DFT results

Experimentally, In2O3 (R-3c) has a formation enthalpy of -925.92 kJ/mol, or -1.9193 eV/atom (α, 298 K).
Q: What does hybrid DFT (HSE06) give for corundum-type In2O3 (No. 167)?
A: The formation enthalpy is -1.61 eV atom⁻¹.

Q: What does r²SCAN+D3(BJ) give for BeCdP4SiSn (No. 82)?
A: The calculated electronic band gap is 1.04 eV.

Q: What does rVV10 give for Br3Cl3Na2Th (No. 157)?
A: The Voigt–Reuss–Hill shear modulus is 6.56 GPa, the E_VRH is 17.02 GPa, the frequency of the highest optical mode at Γ in the computed cell is 256.8 1/cm, the mixing energy relative to Na2ThBr6 and Na2ThCl6 in the P-31m structure is 0.663 meV atom⁻¹ and the isotropic Poisson ratio (VRH) is 0.297.

Task: estimate the HLE17 result for BiK2S3SeY (No. 6).
Answer: CBM effective mass 0.53 m_e

Q: What does DFT (r2SCAN) give for Cd2GeRh2 (No. 12)?
A: The density of states N(E) averaged over approximately E_F ± 0.4 eV is 0.405 states/eV per atom and the frequency of the highest optical mode at Γ in the computed cell is 323.9 1/cm.

Task: estimate the HISS result for As3Ga6P2Sb (No. 25).
Answer: calculated electronic band gap 1.45 eV

Q: What does PET-MAD-S 1.6 (machine-learned potential) give for BiLaO6Ra2 (No. 148) (remark: without LO-TO splitting)?
A: The highest optical phonon frequency at Γ is 592 1/cm.

Q: What does hybrid DFT (HSE06) give for SrRh2As2 (I4/mmm) (+2.4% uniaxial strain along [001])?
A: The density of states N(E) averaged over approximately E_F ± 0.2 eV is 0.354 states/eV per atom, the energy relative to the unstrained structure is 2.534 meV atom⁻¹ and the uniaxial stress σ (positive in tension) is 1.787 GPa.

Q: What does HSE06+D3(BJ) give for Hf3S6Se4Zr2 (No. 156) (under an applied pressure of 1 GPa)?
A: The calculated electronic band gap is 0.67 eV.

Task: estimate the DFT (PBEsol) result for IrGa2 (Fm-3m) (remark: without LO-TO splitting).
Answer: highest optical phonon frequency at Γ 189 1/cm

Task: estimate the HSE12s result for TiRhPtIn (I-4m2) (on the lattice of ScRhPtIn).
Answer: calculated electronic band gap 0.00 eV

Task: estimate the PET-OMat-S (machine-learned potential) result for AuPt6Sb (No. 225).
Answer: polycrystalline longitudinal elastic wave velocity v_l 3.504 km/s, transverse elastic wave velocity in the polycrystal 1.189 km/s and Debye temperature from elastic wave velocities 158.2 K

Q: What does r²SCAN+SOC give for Cu2GeTe3 (No. 44)?
A: The density of states N(E) averaged over approximately E_F ± 0.2 eV is 0.142 states/eV per atom.

Q: What does DFT (PBEsol) give for Mg4IrPtIn2 (P-6m2)?
A: The formation enthalpy is -0.42 eV atom⁻¹.

Q: What does DFT (PBEsol) give for Cu2P2Zr (No. 164)?
A: The formation enthalpy is -0.73 eV atom⁻¹.

Task: estimate the DFT (PBEsol) result for CGeSi8 (No. 160).
Answer: Debye temperature from elastic wave velocities 563.5 K